Simulation summary

- BaNi3Ga2 [P-1], Sr substituting for Ba, 1 in 4: PET-MAD-S 1.6 (machine-learned potential) substitutional energy 0.00 eV
- tetradymite-type Bi$_{2}$Te$_{2}$Se [R$\bar{3}$m], bromine substitutional on tellurium, 1 out of 14: DFT-LDA substitutional energy -0.50 eV
- orthorhombic Mo$_{4}$C$_{3}$Si [Pmm2], indium substitutional on silicon, 1 out of 4: HSE06 hybrid DFT substitutional energy 4.89 eV
- orthorhombic SnGe$_{5}$ [C222$_{1}$], gallium substitutional on germanium (site 2 of 4), 1 out of 20: GGA-PBEsol (remark: doubtful: it relaxed to a cell whose proportions differ from the given one's by over 8%) substitutional energy 0.05 eV
- Mg9Si5 [P63/m], Sb substituting for Mg (11-fold site), 1 in 18: MS-PBEl (remark: doubtful: it includes the strain energy of another functional's geometry) substitutional energy 1.36 eV
- Fe11Si5 [Pm-3m], Mo substituting for Fe (next to 3 Fe and 5 Si), 1 in 22: PET-OMat-S (machine-learned potential) substitutional energy 1.19 eV
- tetragonal Pt$_{2}$PdAl [P4/mbm], gallium substitutional on aluminum, 1 out of 8: SevenNet-0 (machine-learned potential) (remark: doubtful: it relaxed to a cell whose proportions differ from the given one's by over 8%) substitutional energy 0.85 eV
- tetragonal ScOF [P4$_{1}$2$_{1}$2], sulfur substitutional on oxygen, 1 out of 16: r2SCAN meta-GGA substitutional energy 4.17 eV
- monoclinic Ca$_{2}$Pt$_{2}$In$_{3}$Sn [Cm], zirconium substitutional on calcium (next to 8 In, 3 Pt and 2 Sn), 1 out of 8: GGA-PBEsol substitutional energy 1.00 eV
- Zr2ZnSi [C2], Nb substituting for Zr (next to 3 Si and 4 Zn), 1 in 14: vdW-DF-cx (remark: doubtful: it includes the strain energy of another functional's geometry) substitutional energy 0.68 eV
- monoclinic Ge$_{2}$S$_{3}$Se [Cm], iodine substitutional on selenium, 1 out of 6: r2SCAN meta-GGA (remark: doubtful: it includes the strain energy of another functional's geometry) substitutional energy 0.94 eV
- orthorhombic Sn$_{4}$SeTe$_{3}$ [Cmmm], phosphorus substitutional on selenium, 1 out of 4: r2SCAN meta-GGA (remark: doubtful) substitutional energy 1.14 eV
- monoclinic TlTe [C2/c], bismuth substitutional on thallium, 1 out of 16: r²SCAN+SOC (remark: doubtful: it includes the strain energy of another functional's geometry) substitutional energy 0.53 eV
- trigonal W$_{3}$MoCrN$_{5}$ [P3m1], zirconium substitutional on tungsten (site 2 of 3), 1 out of 12: DFT-LDA (remark: doubtful: it includes the strain energy of another functional's geometry) substitutional energy -3.45 eV
- hexagonal Sr$_{5}$Bi$_{3}$ [P6$_{3}$/mcm], germanium substitutional on bismuth, 1 out of 12: PET-MAD-S 1.6 (machine-learned potential) substitutional energy 0.92 eV
- VNi2Al [P4/mmm], Pd substituting for Ni, 1 in 16: r²SCAN+rVV10 substitutional energy -0.03 eV
- rhombohedral Ca$_{4}$MgIn$_{3}$ [R$\bar{3}$m], silver substitutional on magnesium, 1 out of 4: r²SCAN+SOC substitutional energy -0.18 eV
- cubic MgScRhZn [F$\bar{4}$3m], palladium substitutional on rhodium, 1 out of 8: HSE06 hybrid DFT substitutional energy -0.23 eV
- tetragonal Ti$_{2}$Pd$_{9}$Ge [P4/mmm], gold substitutional on palladium (site 3 of 4), 1 out of 36: r2SCAN meta-GGA substitutional energy 0.38 eV
- rhombohedral Sr$_{3}$V$_{2}$O$_{8}$ [R$\bar{3}$m], bismuth substitutional on vanadium, 1 out of 4: r2SCAN meta-GGA substitutional energy 8.58 eV
- tetragonal SrRuIrSi$_{2}$ [I$\bar{4}$m2], silver substitutional on ruthenium, 1 out of 5: r²SCAN+SOC substitutional energy 1.77 eV
- tetragonal Pt$_{2}$AgGa [P4/mmm], silicon substitutional on gallium, 1 out of 8: GGA-PBEsol substitutional energy -0.10 eV
- rhombohedral BaNiCu$_{2}$ [R$\bar{3}$m], iron substitutional on copper, 1 out of 16: r2SCAN meta-GGA substitutional energy 0.51 eV
- rhombohedral Ni$_{3}$C [R$\bar{3}$c], nitrogen substitutional on carbon, 1 out of 8: r²SCAN+rVV10 substitutional energy -0.23 eV
- Pb2SSe [P4mm], N substituting for S, 1 in 8: HSE06 hybrid DFT (remark: doubtful: it includes the strain energy of another functional's geometry) substitutional energy 4.15 eV
- Cs2ThI6 [P-3m1], Br replacing I (Br_I), 1-in-18 replacement: GGA-PBEsol substitutional energy -0.52 eV
- orthorhombic YPdGa$_{2}$ [Cmcm], germanium substitutional on gallium, 1 out of 16: r2SCAN meta-GGA substitutional energy 0.00 eV
- trigonal Zr$_{3}$TiSb$_{2}$As$_{2}$ [P3m1], tantalum substitutional on zirconium (site 2 of 3), 1 out of 12: HSE06 hybrid DFT substitutional energy 1.96 eV
- β-Sr2SiO4 [P21/c], Rh substituting for Sr (17-fold site), 1 in 8: optB86b-vdW (remark: doubtful: it includes the strain energy of another functional's geometry) substitutional energy 8.53 eV
- hexagonal Cu$_{3}$Sn [P6$_{3}$/mmc], tungsten substitutional on copper, 1 out of 18: PET-OMAD-S (machine-learned potential) substitutional energy 1.83 eV
- lithium niobite (LiNbO$_{2}$), cobalt substitutional on lithium, 1 out of 8: GGA-PBEsol substitutional energy 4.90 eV
- NiAs-type PtSn [P63/mmc], Au substituting for Sn, 1 in 16: HSE06 hybrid DFT (remark: doubtful: it includes the strain energy of another functional's geometry) substitutional energy 1.45 eV